Simulation summary

| Formula | Space group | Functional | Result |
|---|---|---|---|
| AlBN₂ | Pm | DFT-r2SCAN | ρ 2.81 g/cm3; energy relative to the most stable decomposition products 380 meV atom⁻¹; cohesive energy per atom 5.96 eV atom⁻¹ |
| La2O3 | R32 | DFT-r2SCAN | net magnetization 0.0 μB per atom |
| La3MoO6 | R-3 | r2SCAN+U | bulk modulus K 124 GPa |
| Zn3CoTaN4 | P1 | DFT-r2SCAN | largest atom-resolved magnetic moment 1.83 Bohr magnetons; μ0M 0.20 T; energy of the lowest non-ferromagnetic order relative to the ferromagnetic state 2 meV per magnetic atom |
| YScZrO₅ | P1̄ | DFT-r2SCAN | heat of formation -3.8 eV atom⁻¹ |
| NiCoIr2O6 | P2/m | r2SCAN+U | net magnetization 0.0 μB per atom |
| Li₁₅Au | P6̄m2 | DFT-r2SCAN | average volume per atom 19 Å3/atom |
| Nb₂SeS₂ | P2₁/c | r2SCAN+rVV10 | average volume per atom 19 Å3/atom |